DFT results

Q: What does r2SCAN+rVV10+SOC give for Ta2Ti3WRu6 (space group Immm, #71) (remark: doubtful: it includes the strain energy of another functional's geometry)?
A: The mixing energy relative to Ta5WRu6 and Ti5WRu6 in the Immm structure is 41.37 meV atom⁻¹.